Computed values

DFT-r2SCAN predicts that Rb2Sr(SeO3)2 [R-3m] has an electron effective mass of 2.00 m₀.